DFT results

Formula & Space group & Case & Method & Remark & Result \\
\hline
amorphous SiO2 surface with an OH density of 4.1 nm⁻² & - & FC6H4NH2 adsorbed, 1.45 nm² slab cell, gas phase at 10 Pa & transition-state theory on rev-vdW-DF2//r2SCAN+rVV10 & not checked against measurements; one patch of a glass that a learned potential made; the slab has a lower form & log₁₀ of the equilibrium fractional surface coverage of the undissociated molecule at 250 °C, reactions excluded -4.6 \\
a-In–Ga–Zn–O with cation ratio In:Ga:Zn = 2:1:1 & - & In atom (bonded to 5 O; 3.78 Å from the defect) at an O vacancy holding one H (charge -1; as H on metal; the missing O was bonded to 1 Ga and 2 Zn; nearest metals Zn at 1.6 Å, Ga at 1.6 Å, Zn at 2.2 Å, Zn at 2.6 Å and In at 3.3 Å) & LAK on r2SCAN geometries & such values missed their lab check, which had only other elements; a learned potential made the glass; the structure isn't a minimum in HSE06; it may ionize in a larger cell; metals trap two of the electrons, and in HSE06 such forms are almost never as stable as charge +1 & ¹¹⁵In quadrupolar coupling constant C_Q 234 MHz \\
near-interface Si vacancy in SiO2/Si0.75Ge0.25(110) with the Si0.75Ge0.25 strained to match Si & - & 4.5 Å deep in Si0.75Ge0.25 from interface 2, site coordinated by 1 Ge and 3 Si & HSE & one site in one model & net spin polarization N↑ − N↓ in charge state -1 1 μ_B; minimum cross-vacancy Si-Ge distance, q = -1 2.69 Å; largest local magnetic moment by Hirshfeld analysis, on Si, charge state -1 0.44 μ_B \\
the gas-phase dissociative ionization e⁻ + MoBr → Mo + Br⁺ + 2 e⁻ & - & - & r2SCAN-D4//ωB97X-D3(BJ) & not checked against measurements; includes a large, rough spin-orbit shift & thermodynamic threshold energy at 0 K 15.03 eV \\
Ir(111), with a quarter layer of O in fcc hollows (2×2) & - & Si atom (bonded to N and 3 C) of intact adsorbed SiMe3(NMe2), coverage 0.98 per nm² & r2SCAN on r2SCAN+rVV10 geometries & at best metastable, as a reacted form is lower & Bader effective charge of silicon in the ground state 2.85 e \\
5-layer stack of WS2 in AbA BaB CbC BcB CbC stacking & - & stacking sequence read from the bottom up, capital letters denote anions & HSE06 on r2SCAN+rVV10 geometries & not checked against measurements & ⟨φ⟩_2 − ⟨φ⟩_1 (layer averages of the electrostatic potential at the atoms, numbered from the lowest layer) 6.8 mV; ⟨φ⟩_3 − ⟨φ⟩_2 (layer averages of the electrostatic potential at the atoms, numbered from the lowest layer) 49.7 mV; ⟨φ⟩_4 − ⟨φ⟩_3 (layer averages of the electrostatic potential at the atoms, numbered from the lowest layer) -0.4 mV; ⟨φ⟩_5 − ⟨φ⟩_4 (layer averages of the electrostatic potential at the atoms, numbered from the lowest layer) -6.3 mV \\
reaction dmpd* + O* → CH3C(CH2)CHC(CH2)CH2* + OH* on Ru(10-15) & - & dmpd: 2,4-dimethylpentadienyl & optB88-vdW//rev-vdW-DF2 & not checked against measurements & Δ_rE for separately adsorbed species 0.40 eV \\
amorphous In-Ga-Zn oxide (In:Ga:Zn = 1:1:2) & - & Ga atom (bonded to 4 O; 3.83 Å from the defect) at an O vacancy (charge 0; the missing O was bonded to 1 Ga and 3 Zn; nearest metals Ga at 1.4 Å, Zn at 1.7 Å, Zn at 2.0 Å, Zn at 2.2 Å and In at 2.9 Å) & LAK on r2SCAN geometries & such values missed their lab check; a learned potential made the glass & quadrupole interaction constant C_Q of the ⁷¹Ga nucleus -13.7 MHz \\
transition state in the aqueous cleavage of the Ge-H bond of Ge(SiH3)3-H (a cluster model of SiGe) by OH⁻ & - & 3 further explicit waters, etchant at 1 mol/L, direct path with no adduct; at this point: 2 Ge-O bonds form, Ge-H breaks and H transfer & B3LYP-D4/C-PCM & - & d(Ge–H) for the bond to the leaving group 2.223 Å; magnitude of the imaginary wavenumber 987 1/cm \\
the reaction Mo(CH2CHCH2)* + O* → Mo* + CH2CH(CH2)O* on Mo(321) & - & - & optB88-vdW//rev-vdW-DF2 & this method puts whole depositions too far uphill & Δ_rE for separately adsorbed species 1.62 eV \\
Cu & Fm-3m & Cl trapped at a vacancy, Cl next to 12 Cu & r2SCAN+rVV10 on rescaled r2SCAN geometries & not checked against measurements; the small cell strains the interstitial, raising its energy & vacancy trapping energy of interstitial chlorine neglecting zero-point energy (positive when trapping is favorable) 3.79 eV; Cl–vacancy binding energy (relative to interstitial Cl, positive for attraction, with r2SCAN ZPE correction) 3.83 eV \\
gaseous WFCl2⁻ & - & quintet, anion of: dichlorofluorotungsten & ωB97X-D3(BJ) & a ground state's spin is unsure & r(W-F) 1.969 Å; shortest W–Cl bond length (central atom to ligand) 2.368 Å; center-to-ligand d_max(W–Cl) 2.406 Å; angle Cl-W-Cl 143 degrees; smallest ∠(Cl–W–F) 88 degrees; maximum Cl–W–F valence angle 130 degrees \\
fluorosilicate glass (SiOF) with 7% F (modelled as Si36F8O68) & - & reaction Si-O + HCl → Si-Cl + H-O of one molecule with one Si-O bond, at one 1.62 Å bond picked as typical, with the attacked Si bonded to 4 O, and the leaving O to 2 Si at an angle of 142° to the bond & r2SCAN+rVV10 & barely checked against measurements; the glass is a bond-switching model; probably about 0.2 eV too low, to judge by coupled cluster on molecules; the highest of 2 saddles & transition-state energy relative to the gas-phase molecule and pristine glass 1.57 eV; activation energy E_a from the lowest-energy pre-reaction state at the bond 2.05 eV \\
Si & - & Ca_Si center & r²SCAN & - & nearest-neighbour Ca–Si distance, charge state -1 2.75 Å; off-center distance of the Ca dopant, charge state -1 1.09 Å; nearest-neighbour Ca–Si distance, charge state -2 2.74 Å; off-center distance of the Ca dopant, charge state -2 1.05 Å \\
amorphous In-Ga-Zn oxide (In:Ga:Zn = 1:3:6) & - & Ga atom (bonded to 4 O at 1.82 to 1.88 Å), defect-free, quenched sample 1 & LAK on r2SCAN geometries & such values missed their lab check; a learned potential made the glass & quadrupole interaction constant C_Q of the ⁷¹Ga nucleus -11.0 MHz \\
oxygen interstitial in low-density a-InGaZnO4 with a density of 4.75 g cm⁻³ & - & site relaxing to an O–O peroxide dimer in the 0 charge state, with neighbors Zn at 2.01 Å and In at 2.25 Å on one end, Ga at 1.90 Å and In at 2.27 Å on the other & HSE06 (relaxed in HSE06) & a learned potential made the glass; not checked against measurements, and a related check on crystals missed; one site in one model; includes a lasting rearrangement of the glass; a lower form of another sort isn't counted & effective correlation energy U -0.83 eV \\
ZrSi2 & Cmcm & Si vacancy & RPBE & the same calculation in r2SCAN missed its lab check on diffusion in compounds & defect formation energy (effective), E_f^eff, for the on-stoichiometry crystal at 300 °C 1.02 eV \\
Ni2Si & #62 & diffusion of interstitial O, along [010], the fastest diffusion direction, p(H2O) = p(H2) = 1 bar, assuming a dilute solution and no compound formation & RPBE + harmonic transition-state theory on rescaled r2SCAN geometries and vibrations & not checked against measurements & common logarithm of the permeability coefficient in atoms per metre per second at 100 °C -26.7; common logarithm of the permeability coefficient in atoms per metre per second at 400 °C -5.9; common logarithm of the permeability coefficient in atoms per metre per second at 800 °C 3.9 \\
Zr3Al & #221 & Al_i center & r2SCAN + transition-state theory with r2SCAN vibrations & this method missed its lab check on diffusion in compounds; the barrier is too low for transition-state theory & base-10 logarithm of the defect diffusivity in cm²/s at 300 °C -4.2 \\
gas-phase dissociative electron attachment e⁻ + LaH(vinyl)2 → LaH(vinyl) + C2H3⁻ & - & - & r2SCAN-D4//ωB97X-D3(BJ) & not checked against measurements & thermodynamic threshold energy at 0 K 2.65 eV \\
polar orthorhombic ZrO2 with both Si substitution (3.12% of cation sites) and uncompensated O-site vacancies (3.12% of O sites) & - & cell and ions relaxed to zero stress, single Zr31SiO62 SQS cell & r2SCAN+rVV10 & - & V per cation 33.51 Å³; average polar anion displacement relative to the fluorite structure 0.280 Å \\
hydroxylated monoclinic ZrO2(-111), with 4.5 bridging OH per nm² & - & reaction C3H9OSi* + H2 → C3H10OSi + H* at a full inhibitor layer of (dimethylamino)trimethylsilane (bound by SiMe3(NMe2) + H* → SiC3H9* + C2H7N; 3.0 per nm²), 1.33 nm² cell & HSE06-D3(BJ)//r2SCAN+rVV10 & r2SCAN+rVV10 missed its lab check on layers' densities and losses & reaction energy from the separated reactants to the adsorbed products 0.93 eV; ΔE_rxn (separated reactants → separated products) 2.17 eV; desorption energy of the gaseous by-product 1.24 eV \\
*TiHCl → *TiH + *Cl on the N/Ti-terminated TiN(100) facet & - & - & harmonic transition-state theory on RPBE//rev-vdW-DF2 & - & base-10 logarithm of the forward reaction rate constant in s⁻¹ at 200 °C -3.7; base-10 logarithm of the forward reaction rate constant in s⁻¹ at 300 °C -0.9; base-10 logarithm of the forward reaction rate constant in s⁻¹ at 400 °C 1.2; log10 of the reverse rate coefficient in s⁻¹ per surface site at 300 °C, for unit coverages of the reacting species 11.2 \\
F atom adsorbed on the surface of a freestanding 1T-ZrS2 monolayer & - & - & HSE & the same atoms are lower as another defect; such values missed their lab check & charge-state transition level (-1/+1) referenced to the VBM 0.46 eV; charge-state transition level (-1/+1) under the CBM 1.60 eV; ε(+1/-1) − E_vac -6.65 eV \\
rearranged form of bare β-Ga2O3(010), after replacing 2.9 O per nm² by S & - & reaction O(surface) + H2S(g) → S(surface) + H2O(g), 1.37 nm² cell & HSE06//r2SCAN+rVV10 & not checked against measurements & mean energy of reaction for building up this coverage from zero -1.28 eV; average reaction energy from 0.7 per nm² to this coverage -1.25 eV \\
a-In–Ga–Zn–O with cation ratio In:Ga:Zn = 1:4:1 & - & In atom (with a share of the trapped electrons; neighbours O at 2.11, 2.22, 2.22, 2.37 and 2.39 Å; nearest metal Ga at 2.77 Å; 1.86 Å from the defect) at an O vacancy holding one H (charge -1; as H on metal; the missing O was bonded to 1 In and 2 Ga; nearest metals Ga at 1.4 Å, In at 1.9 Å, Ga at 2.1 Å, In at 3.4 Å and Ga at 3.5 Å) & r2SCAN ΔSCF & not checked against measurements; a learned potential made the glass; metals trap two of the electrons, and in HSE06 such forms are almost never as stable as charge +1; without the cell's charged background, about 0.2 eV higher per unit of positive charge & In 3d core-level binding energy shift relative to the In average in the defect-free film -0.81 eV \\
calcium-doped tetragonal ZrO2 (space group P42/nmc) with Ca on 3.12% of its cation sites and compensating vacancies on 1.56% of its O sites & - & on a (111) polar-phase template at +3% epitaxial strain, in its own energetically favored orientation, one Zr31CaO63 quasirandom configuration & r2SCAN+rVV10 & not checked against measurements; the tetragonal cell is distorted, and is tetragonal only on average & shortest pseudocubic lattice parameter 5.142 Å; intermediate pseudocubic lattice constant 5.151 Å; long-axis lattice parameter of the pseudocubic cell 5.266 Å \\
the gas-phase reaction Ir(iPr-amd)(chd) + H2 → IrH(chd) + HiPr-amd & - & chd: 1,3-cyclohexadiene, iPr-amd: N,N'-diisopropylacetamidinato & ωB97M-V//PBE0-D3(BJ) & not checked against measurements & heat of reaction at 298 K (ΔH, negative if exothermic) 154.2 kJ/mol; reaction free energy at 298 K and 1 bar 130 kJ/mol; reaction free energy at 500 K and 1 bar 111 kJ/mol; reaction free energy at 700 K and 1 bar 93 kJ/mol \\
SiF4* → SiF3* + F* on the Si-terminated (10-11) surface of hexagonal MoSi2 & - & - & RPBE//rev-vdW-DF2 & - & intrinsic activation energy of the surface step, from the adsorbed reactant 1.17 eV; transition-state energy referenced to the vapor-phase reactant 1.25 eV \\
Ti:ZrO2 in the antipolar Pbca phase, 6.25 cation% Ti & - & on a (001) polar-phase template at -3% epitaxial strain, in its own energetically favored orientation, one Zr30Ti2O64 quasirandom configuration & GGA-PBEsol & not checked against measurements & theoretical band gap (counting any defect levels) 3.06 eV \\
gas-phase formation of CH3Si(CH3)2SiH3 and SiH3CH3 from Si(CH3)4 and Si2H6 by silylation & - & - & ωB97M-V//ωB97X-D3(BJ) & - & ratio of the Eckart tunneling-corrected to the uncorrected rate constant for the highest TS at 100 °C 1.1; ratio of the Eckart tunneling-corrected to the uncorrected rate constant for the highest TS at 200 °C 1.1; ratio of the Eckart tunneling-corrected to the uncorrected rate constant for the highest TS at 300 °C 1; ratio of the Eckart tunneling-corrected to the uncorrected rate constant for the highest TS at 400 °C 1 \\
AlAs & - & Si_As center, chemical potentials referenced to the elemental phases & r2SCAN with HSE06 band edges & not checked against measurements & formation energy (E_F = E_g/2) 2.07 eV; preferred defect charge q with the electron chemical potential at mid-gap -1 e \\